{"compound": "monoclinic Hf₅ZrAl₂N₂", "space_group": "Cm, No. 8", "system": "neutral missing Hf atom (v_Hf) (site 2 of 5), 30-atom cell", "method": "DFT (PBE)", "D(E) averaged from about 0.4 eV below to about 0.4 eV above EF [states/eV per atom]": 0.520}
{"compound": "InBP2", "space_group": "R3m", "system": "neutral B-on-P antisite (3-fold site), 28-atom cell", "method": "DFT (r2SCAN)", "D(E) averaged from about 0.4 eV below to about 0.4 eV above EF [states/eV per atom]": 0.147}
{"compound": "tetragonal Li₄RhH₄", "space_group": "I4/m, No. 87", "system": "neutral native Li interstitial (Liᵢ), 36-atom cell", "method": "AM05", "D(E) averaged from about 0.4 eV below to about 0.4 eV above EF [states/eV per atom]": 0.145}
{"compound": "trigonal Ti₃Co₃GeSi₂", "space_group": "P31m, No. 157", "method": "DFT (PBEsol)", "remark": "doubtful: the average over energy may be far from the value at the Fermi level itself, and can even change the other way", "D(E) averaged from about 0.4 eV below to about 0.4 eV above EF [states/eV per atom]": 0.722}
{"compound": "tetragonal MnSi₂", "space_group": "I4/mcm, No. 140", "method": "r²SCAN+rVV10", "D(E) averaged from about 0.4 eV below to about 0.4 eV above EF [states/eV per atom]": 0.524}
{"compound": "monoclinic Ti₂CoPtSi₂", "space_group": "P2₁/m, No. 11", "method": "DFT (PBEsol)", "D(E) averaged from about 0.4 eV below to about 0.4 eV above EF [states/eV per atom]": 0.656}
{"compound": "tetragonal HfTaNbC₃", "space_group": "I4mm, No. 107", "system": "neutral Hf antisite on the Nb site (Hf_Nb), 30-atom cell", "method": "DFT (PBE)", "D(E) averaged from about 0.4 eV below to about 0.4 eV above EF [states/eV per atom]": 0.299}
{"compound": "orthorhombic PtCuAsS₂", "space_group": "Cmc2₁, No. 36", "system": "substitutional Ni impurity at the Pt site (Ni_Pt), 1 in 6", "method": "revPBE", "D(E) averaged from about 0.4 eV below to about 0.4 eV above EF [states/eV per atom]": 0.285}
{"compound": "C15 ZrFe₂", "space_group": "Fd-3m, No. 227", "method": "rSCAN", "D(E) averaged from about 0.4 eV below to about 0.4 eV above EF [states/eV per atom]": 0.555, "degree of spin polarisation around EF [%]": -6.78, "largest local magnetic moment (spin contribution) [Bohr magnetons]": 2.231, "experiment": "ordered moment = 1.56 μB (MgCu2 type, for Fe)"}
{"compound": "Ta2NbN3", "space_group": "Cm", "system": "C substituting for N (next to 1 Nb and 5 Ta), 16.7% C", "method": "DFT (PBEsol)", "remark": "doubtful", "D(E) averaged from about 0.4 eV below to about 0.4 eV above EF [states/eV per atom]": 0.279}
{"compound": "orthorhombic Al₃InPAs₂Sb", "space_group": "Amm2, No. 38", "system": "neutral In antisite on the Al site (In_Al) (next to 2 As, 2 P and 2 Sb), 32-atom cell", "method": "DFT-LDA", "D(E) averaged from about 0.4 eV below to about 0.4 eV above EF [states/eV per atom]": 0.382}
{"compound": "C15 NaPt₂", "system": "neutral missing Pt atom (v_Pt), 24-atom cell", "method": "DFT (r2SCAN)", "remark": "doubtful", "D(E) averaged from about 0.4 eV below to about 0.4 eV above EF [states/eV per atom]": 0.408}
{"compound": "monoclinic TaW₇N₈", "space_group": "Pm, No. 6", "system": "neutral missing N atom (v_N) (site 8 of 8), 32-atom cell", "method": "DFT (r2SCAN)", "D(E) averaged from about 0.4 eV below to about 0.4 eV above EF [states/eV per atom]": 0.409}
{"compound": "rutile RuO₂", "system": "substitutional F impurity at the O site (F_O), 6.25% F", "method": "DFT (PBE)", "D(E) averaged from about 0.4 eV below to about 0.4 eV above EF [states/eV per atom]": 0.620}
{"compound": "rhombohedral ZnSiPAs", "space_group": "R3m, No. 160", "system": "substitutional Bi impurity at the Zn site (Bi_Zn), 1 in 7", "method": "DFT (PBE)", "D(E) averaged from about 0.4 eV below to about 0.4 eV above EF [states/eV per atom]": 0.313}
{"compound": "monoclinic Pt₂PdNiSi₄", "space_group": "Pm, No. 6", "system": "substitutional Cu impurity at the Ni site (Cu_Ni), 1 in 4", "method": "DFT (r2SCAN)", "D(E) averaged from about 0.4 eV below to about 0.4 eV above EF [states/eV per atom]": 0.276}
{"compound": "orthorhombic TaW₃S₈", "space_group": "Pmm2, No. 25", "system": "substitutional Nb impurity at the W site (Nb_W) (site 3 of 3), 1 in 6", "method": "GFN1-xTB (tight binding)", "D(E) averaged from about 0.4 eV below to about 0.4 eV above EF [states/eV per atom]": 0.593}
{"compound": "trigonal HfZrTiN₃", "space_group": "P3m1, No. 156", "system": "substitutional Bi impurity at the Zr site (Bi_Zr), 1 in 4", "method": "DFT (PBE)", "D(E) averaged from about 0.4 eV below to about 0.4 eV above EF [states/eV per atom]": 0.356}
{"compound": "orthorhombic ThRu₂B₂", "space_group": "Fddd, No. 70", "system": "substitutional Fe impurity at the Ru site (Fe_Ru), 25% Fe", "method": "DFT (PBEsol)", "D(E) averaged from about 0.4 eV below to about 0.4 eV above EF [states/eV per atom]": 0.408}
{"compound": "trigonal Pt₂CuAl₂", "space_group": "P3m1, No. 156", "method": "LAK", "D(E) averaged from about 0.4 eV below to about 0.4 eV above EF [states/eV per atom]": 0.405}
{"compound": "rhombohedral Ge₄Si₃C", "space_group": "R3m, No. 160", "system": "substitutional Al impurity at the Ge site (Al_Ge) (site 2 of 4), 1 in 16", "method": "DFT (PBEsol)", "D(E) averaged from about 0.4 eV below to about 0.4 eV above EF [states/eV per atom]": 0.123}
{"compound": "orthorhombic BaIn₂Al₂", "space_group": "Imm2, No. 44", "system": "substitutional Si impurity at the Al site (Si_Al) (4-fold site), 25% Si", "method": "DFT (r2SCAN)", "D(E) averaged from about 0.4 eV below to about 0.4 eV above EF [states/eV per atom]": 0.294}
{"compound": "NiAs-type CrTe", "space_group": "P63/mmc", "system": "(11-20) surface, 4.0 Å film", "method": "DFT (PBE)", "remark": "doubtful", "D(E) averaged from about 0.4 eV below to about 0.4 eV above EF [states/eV per atom]": 0.680, "degree of spin polarisation around EF [%]": 90.22}
{"compound": "tetragonal NbRuAl₂", "space_group": "I-4m2, No. 119", "system": "substitutional Pt impurity at the Ru site (Pt_Ru), 1 in 8", "method": "DFT (r2SCAN)", "D(E) averaged from about 0.4 eV below to about 0.4 eV above EF [states/eV per atom]": 0.494}